DFT results

We ran PBE+D3(BJ) on Mn substituting for Li (Mn_Li) in In1 Li1 O2 (space group P4/nmm, tetragonal) (with 12.5% manganese and +1.5% equibiaxial strain parallel to (001) in the ordered crystal's frame) and found that its lattice parameter a is 3.374 Å, its lattice parameter c is 8.423 Å, its avg. dopant–NN distance (4 neighbors) is 1.960 Å and its ΔV/V (per-atom volumes) is 1.668 %.
We ran HSE06@PBE on a 2D sheet of S3 Sb4 Te3 (space group Cm, monoclinic) (2L) and found that its calculated energy gap is 0.57 eV.
We ran r²SCAN+D3(BJ) on a neutral As monovacancy (V_As) (next to 3 Al and 1 Ga) in Al1 As1 Ga1 N1 (space group P3m1, trigonal) (32-site supercell) and found that its density of electronic states g(E) within roughly 0.4 eV on either side of the Fermi level is 0.122 states/eV per atom.
We ran PBE on the (111) surface of δ-TiH2 (space group Fm-3m, cubic) (12.8 Å thin film) and found that its work function φ is 4.15 eV.